LiBiO3 (R-3); r2SCAN; density 7.05 g/cm³; energy above the convex hull of competing phases 47 meV per atom; cohesive energy 3.77 eV atom⁻¹
WMnP₂ (tungsten manganese phosphide) (P6₃/mmc, No. 194); r2SCAN; energy gain of noncollinear order over the lowest collinear state 0.0 meV per magnetic atom; energy lowering due to spin noncollinearity with the structure frozen 0.0 meV per magnetic atom; noncoplanar stabilization energy relative to the most stable coplanar or collinear spin configuration 0.0 meV per magnetic atom; stabilization energy of the most stable spin configuration found, collinear or not, relative to the trial's own configuration 0.0 meV per magnetic atom; net magnetic moment per magnetic atom with unconstrained spin directions 0.00 μ_B; magnetisation with non-collinear order allowed 0.00 T